First-principles data

According to r2SCAN+rVV10, BaRuSi (space group P4/nmm, No. 129) has a largest site-resolved magnetic moment of 0.04 μ_B, a spontaneous magnetization of 0.02 T, a spin polarization ratio at the Fermi energy (absolute value) of 15 % and an energy by which FM order is favored over the best competing order of 4.5 meV per magnetic atom.
According to DFT (r2SCAN), Ba₃CdN (space group P6₃/mmc, No. 194) has a density of 4.84 g/cc, an E_hull (compound itself excluded from the hull) of -8 meV per atom, an atomisation energy per atom of 2.89 eV per atom and a total DOS at the Fermi energy of 0.30 per eV per atom.
According to DFT (r2SCAN), Co₂CuBe₃ (space group P3̄m1, No. 164) has a density of 6.61 g/cc, an atomisation energy per atom of 4.32 eV per atom and a total DOS at the Fermi energy of 0.27 per eV per atom.
According to hybrid DFT (HSE06), Li₂B₄O₇ (LTB) (space group C2, No. 5) has a calculated Eg^dir of 7.37 eV. When Li2B4O7 (I41cd) is measured, the optical gap is 7.3 eV (absorption edge).
At the DFT-PBE level, LiVF₃ (space group R3c, No. 161) shows a largest site-resolved magnetic moment of 2.25 μ_B, a spontaneous magnetization of 0.62 T and an energy by which FM order is favored over the best competing order of 2 meV per magnetic atom.
According to DFT (r2SCAN), AgPbF₄ (space group I4/mcm, No. 140) has a formation energy of -1.96 eV per atom.
According to r2SCAN+rVV10, NaNi₂TeO₆ (space group R3, No. 146) has a formation energy of -1.30 eV per atom.
At the DFT (r2SCAN) level, CaNi₅GaSi₂ (space group Cmcm, No. 63) shows a cell volume per atom of 14.0 Å³ per atom.
According to DFT-PBE, CaLa₂O₄ (space group R3̄m, No. 166) has a density of 5.57 g/cc and an atomisation energy per atom of 6.46 eV per atom.
According to r2SCAN+U, FeO (iron(II) oxide) (space group Pm3̄n, No. 223) has a density of 3.86 g/cc and an E_hull (compound itself excluded from the hull) of 163 meV per atom. When FeO (wuestite, Fm-3m) is measured, the density is 6 g/cm³.
According to r2SCAN+rVV10, La2O3Te (space group Cmm2) has a formation energy of -3.03 eV per atom.
At the DFT (r2SCAN) level, RaSrLuTaO₆ (space group I4̄, No. 82) shows a cell volume per atom of 14.6 Å³ per atom.
At the hybrid DFT (HSE06) level, K₂S₂O₇ (potassium pyrosulfate) (space group C2, No. 5) shows a formation energy of -1.70 eV per atom. When K2S2O7 (monoclinic, C2/c) is measured, the formation enthalpy is -1984.5 kJ/mol (298 K).
According to DFT (r2SCAN), Cs₂LiLaSb₂ (space group Ibam, No. 72) has a net magnetization of 0.00 Bohr magnetons per atom.
According to DFT-PBE, alpha-lithium gallate (space group R3̄m, No. 166) has a B0 of 124 GPa.
According to DFT-PBE, HoPt₂Ge (space group Pnma, No. 62) has a formation energy of -1.03 eV per atom.